First-principles data

LaBiV2O7 (Imma) by PBE+U → cell length a 7.275 Å, lattice parameter b 7.437 Å, c-axis length 10.39 Å
Sn3ReS6Se2 (P3m1) by PBE+D3(BJ) → V/N 21.2 Å³ per atom
tetragonal zirconium(IV) oxide, uniaxial strain ∥ [001]: +0.5% by GW (G₀W₀@LDA) → computed E_gap 5.77 eV [measured: unstrained ZrO2 (tetragonal, P42/nmc): band gap 5.8 eV]
tetragonal Rb₂HgF₄ (I4/mmm), at 2 GPa by AM05 → electron effective mass m* 0.60 m₀
InGa3Al2Sb6 (P3m1) by MACE-MPA-0 (machine-learned potential) → V/N 30.8 Å³ per atom
rhombohedral PbLa₂TiO₆ (R3̄), at 4.5 GPa by PBE0 → computed E_gap 3.71 eV
CuPt-ordered Ga₂PAs, (0001) biaxial strain, ε = +2.25% by DFT-PBE → electron effective mass m* 0.04 m₀
perovskite barium metastannate, ε = -1.5% along [001], all other strain components zero by GLLB-SC → electron effective mass m* 0.22 m₀ [measured: BaSnO3 (cubic perovskite, Pm-3m): electron mass 0.19 m_e (film, 1.6e+19 carriers per cm³, at or below this carrier density)]